We ran DFT-r2SCAN on P substituting for C in Ti3AlC in R-3m (1 in 7) and found that its substitution energy E$_{sub}$ is 1.71 eV.
We ran r2SCAN+rVV10 on TaMoN2 in P63/mmc and found that its near-Fermi-level density of states (DOS, window half-width ≈ 0.4 eV) is 0.262 states/eV per atom.
When a neutral Ti vacancy (site 1 of 3) in TaTi3Si4 in Pmmm (32-atom cell) is calculated with DFT-PBEsol, the average nearest-neighbor outward relaxation at the defect site is -0.071 Å and the maximum change in position of a host atom is 0.119 Å.
When the (10$\bar{1}$0) surface plane of ReSiZr in P$\bar{6}$2m, hexagonal (18.0 Å film) is calculated with DFT-PBEsol, the average nearest-neighbor distance is 2.567 Å, the height difference between the highest and lowest nuclei in the film is 16.59 Å and the minimum distance between any two atoms is 2.423 Å.
When the (11$\bar{2}$0) surface plane of LuO$_{3}$Y in P3m1, trigonal (7.2 Å film) is calculated with DFT-PBEsol, the average nearest-neighbor distance is 2.122 Å, the height difference between the highest and lowest nuclei in the film is 5.689 Å and the minimum distance between any two atoms is 2.046 Å.
We ran DFT-PBE on a neutral B interstitial in MoP in P3m1 (36-atom cell, P-rich) (remark: doubtful) and found that its E$_{f}$ is 2.32 eV.
When the (001) surface plane of FeSb$_{2}$ in Pnnm, orthorhombic (4.7 Å film) is calculated with DFT-PBE (remark: doubtful), the work function Φ is 4.09 eV.
We ran DFT-PBE on the (010) surface plane of GeN$_{4}$SiSn in P2$_{1}$/m, monoclinic (7.8 Å film) and found that its E$_{vac}$ − E$_{VBM}$ is 5.44 eV.
When CHf in Immm, orthorhombic is calculated with DFT-PBEsol, the lattice parameter along the a axis is 3.264 Å, the b-axis length is 3.265 Å, the unit cell dimension c is 4.616 Å, the crystallographic density D$_{x}$ is 12.86 g/cm3, the average nearest-neighbor distance is 2.308 Å and the mean separation ⟨d⟩ between hafnium and its 6 closest neighbors is 2.308 Å. As measured, CHf (face-centred cubic, Fm-3m) has a density of 12.7 g/cm³ (theoretical density).
When a neutral native Ge interstitial (Ge$_\text{i}$) in CGe$_{3}$ in P3m1, trigonal (32-atom cell, Ge-rich) is calculated with DFT-PBE, the E$_{f}$ is 2.55 eV.
We ran AM05 on the (110) surface plane of FeMnTiV in P4mm, tetragonal (8.1 Å film) (remark: doubtful) and found that its work function Φ is 4.16 eV.
We ran DFT-PBE on a Lu atom occupying a La lattice site (LuLa) in Al$_{2}$Ge$_{2}$La in P$\bar{3}$m1, trigonal (1 in 6) and found that its near-Fermi-level density of states (DOS, window half-width ≈ 0.4 eV) is 0.356 states/eV per atom.
When the (11$\bar{2}$0) surface plane of GaInMgO$_{4}$ in R3m, rhombohedral (6.8 Å film) is calculated with DFT-PBE, the E$_{vac}$ − E$_{VBM}$ is 6.06 eV.
When a neutral Pb vacancy in Y2Pd2Pb in P4/mbm (30-atom cell, from the pure elements) is calculated with DFT-PBEsol, the E$_{f}$ is 2.36 eV.
We ran optB88-vdW on α-Al and found that its B$_{0}$ is 69 GPa. Measurements on it find a bulk modulus of 75 GPa (293 K).
We ran DFT-PBEsol on the (110) surface plane of chalcopyrite AgGaS$_{2}$ (6.0 Å film) and found that its electron affinity χ is 4.31 eV.